{"compound": "Ag3Au2Ge (silver gold germanide)", "space_group": "Imma", "method": "r2SCAN", "absorption of a small sphere in water (400 to 700 nm) [μm²/μm³]": 19, "absorption of a small sphere in water (700 to 1350 nm) [μm²/μm³]": 4.2}
{"compound": "CdPdRh2O6 (cadmium palladium rhodium oxide)", "space_group": "Cmmm", "method": "r2SCAN", "absorption of a small sphere in water (400 to 700 nm) [μm²/μm³]": 9.2, "absorption of a small sphere in water (700 to 1350 nm) [μm²/μm³]": 8.2}